DFT results

Crystal & Symmetry & Method & Isotropic shear modulus [GPa] & Isotropic Young's modulus [GPa] & Isotropic Poisson's ratio & Elastic constant C11 [GPa] & Elastic constant C12 [GPa] & Elastic constant C13 [GPa] & experiment \\
\hline
YB6 & Pm-3m & DFT-LDA & 83.3 & 217 & 0.306 & 494 & 32.4 & 32.4 & Young's modulus = 383 GPa \\
Ce7Ni3 & P6_3mc & BLYP & 16.6 & 42.7 & 0.287 & 55.7 & 24.6 & 20.2 & - \\